HfO2 in Pca21, Mg on Hf's site next to a vacancy of O, charge -1, spin 1/2, on the O site with 3 Hf at a mean 2.10 Å, about C1 symmetry, nucleus: Hf with 7 O at 2.04 to 2.27 Å, 3.52 Å from the atom with the most spin; DD-PBE0 on HSE06 geometries (remark: hardly checked against measurements for such a metal; the electron may be partly the host's own; the orbital term is left out, and may be large; the isotropic part lacks core polarization); A$_{iso}$(¹⁷⁷Hf) 22.5 MHz; axial part (A∥ − A$_{iso}$)/2 of the ¹⁷⁷Hf hyperfine tensor 0.59 MHz